Computed values

| formula | symmetry | method | remark | electron effective mass [m_e] |
|---|---|---|---|---|
| monoclinic HfTh2O3I6 | Cm | HSE06+D3(BJ) | - | 0.53 |
| tetragonal Rb2HgSe2 | I4/mmm | LDA | - | 0.36 |
| trigonal HgZn2S2Te | P3m1 | mBJ | - | 0.19 |
| tetragonal RbKCaH4 | I4mm | PBEsol | - | 0.79 |
| Sr5Ca3N4Se | Cm | PBEsol | doubtful: the gap is so narrow that the bands may be inverted | 1.16 |
| tetragonal Na2CaMgAs2 | P-4m2 | N12 | - | 0.12 |
| tetragonal LiAgGa2Se4 | I-42m | r²SCAN | - | 0.17 |
| trigonal NaInGeF6 | P312 | LDA | doubtful: it relaxed to a cell whose proportions differ from the given one's by over 8% | 0.61 |
| rhombohedral Pb2HfSnO6 | R3 | PBEsol | doubtful: two programs disagree under PBEsol | 1.16 |
| tetragonal Sn3Si5 | I-42m | PBEsol | - | 0.26 |
| monoclinic La2YF3At6 | Cm | r2SCAN+rVV10 | - | 0.93 |
| orthorhombic Zn2ZrO4 | Pbam | PBEsol | - | 0.34 |
| triclinic Ga2In2TeS3Se2 | P1 | rev-vdW-DF2 | - | 0.16 |
| monoclinic CaZn2PBr3 | Pm | WC | - | 0.19 |
| CsRb3Se2 | P-4m2 | r²SCAN | - | 0.34 |
| monoclinic Pt2Cl5F3 | Cm | HSE06 | - | 0.68 |